Compound & System & Theory & Remark & Result \\
\hline
a-In$_2$O$_3$ & In atom (bonded to 5 O; to 6 O without the defect; 3.93 Å from the defect) at an O vacancy (charge +2; the missing O was bonded to 4 In; nearest metals In at 2.1 Å, In at 2.3 Å, In at 2.6 Å, In at 2.7 Å and In at 3.3 Å) & HSE06 on r2SCAN geometries & such values missed their lab check, which had only other elements; a learned potential made the glass & ¹¹⁵In nuclear quadrupole coupling constant (C_Q) 254 MHz \\
Se on S's site in free-standing monolayer SnS (puckered) & - & rev-vdW-DF2 & - & equilibrium charge state at midgap 0.00 e \\